Simulation summary

With ωB97M(2)//PBE0-D3(BJ), we obtain for the gas-phase reaction SnH3(NEt2) → SnH2 + HNEt2 (remark: not checked against measurements) a ΔH^‡(298 K), single step of 186.1 kJ/mol.
With r²SCAN-D4//ωB97X-D3(BJ), we obtain for the gas-phase ligand exchange PtCl2(CO)2 + SiH2I2 → PtClI(CO)2 + SiH2ClI (remark: not checked against measurements) a Δ‡H at 298 K (singlet PES, referenced to separated reactants) of 71.0 kJ/mol.
With ωB97M-V/SMD//B3LYP-D4 with no outer waters, we obtain for the aqueous conversion of [TiO(C2H6O7P2)(H2O)3] (distorted octahedral, singlet, ligand bound by 2 phosphoryl O, protonated at alcohol O and phosphoryl O ×2) to [Ti(C2H6O7P2)(OH)2(H2O)] (octahedral, singlet, ligand bound by 1 alcohol OH and 2 phosphoryl O, protonated at coordinated alcohol O and phosphoryl O ×2) (balanced by liquid water; ligand, in any protonation state: 1-hydroxyethane-1,1-diphosphonate) (remark: not checked against measurements) a ΔG⦵ at 25 °C of 10.6 kJ/mol.
With transition-state theory on rev-vdW-DF2//r²SCAN+rVV10, we obtain for (2,4-dimethylpentadienyl)(ethylcyclopentadienyl)ruthenium adsorbed on a full inhibitor layer of bis(dimethylamino)dimethylsilane (bound by SiMe2(NMe2)2 + H* → SiC4H12N* + C2H7N; 2.1 per nm²) on amorphous SiO2 with 4.1 OH/nm² (1.45 nm² cell) (remark: not checked against measurements; one patch of a glass that a learned potential made; the slab has a lower form; with estimated vibrations) an Arrhenius desorption activation energy of the intact molecule at 250 °C of 0.65 eV, a log10 of the molecular desorption rate constant in s⁻¹ at 150 °C of 11.1 and a log10 of the molecular desorption rate constant in s⁻¹ at 250 °C of 12.6.
Calculations on the gas-phase reaction ZnEtCl → ZnCl + Et with a collision-limit estimate on CCSD(T)//PBE0-D3(BJ) (remark: not checked against measurements) yield a log10 of an upper bound on the high-pressure rate constant in s⁻¹ at 200 °C of -14.9, a log10 of an upper bound on the high-pressure rate constant in s⁻¹ at 300 °C of -9.1 and a log10 of an upper bound on the high-pressure rate constant in s⁻¹ at 400 °C of -4.9.
With PW6B95-D3(BJ)//ωB97X-D3(BJ), we obtain for the gas-phase ligand exchange PtCl2(CO)2 + SiH3N(CH3)2 → Pt(N(CH3)2)Cl(CO)2 + SiH3Cl (remark: not checked against measurements) a Δ‡H at 298 K (singlet PES, referenced to separated reactants) of 44.9 kJ/mol.
With hybrid DFT (HSE06), we obtain for N2 as a molecular interstitial in an amorphous oxide with cation composition In:Ga = 1:2 (at a site beside a void where it rests at charge 0 as an N2 molecule, with N bonded to no metal, and N bonded to no metal, Fermi level at the conduction band minimum, against N2 gas) (remark: a learned potential made the glass; not checked against measurements; without dispersion; one site in one model) a defect formation energy, q = 0 of 2.47 eV.
Calculations on the gas-phase dissociation ScH2(NH2)⁺ (rearranged) → ScH(NH2) + H⁺ with ωB97M-V//ωB97X-D3(BJ) (remark: not checked against measurements) yield a 0 K dissociation energy of 9.74 eV.